Calculated properties

Within r2SCAN+rVV10, a-Zr0.57Al0.27Y0.16O1.53N0.17 (remark: a learned potential made the glass) is found to have a mean Born charge (Al) of 2.95 e, a mean Born charge (N) of -3.01 e, a mean Born charge (O) of -2.44 e, a mean Born charge (Y) of 3.96 e and a mean Born charge (Zr) of 4.94 e.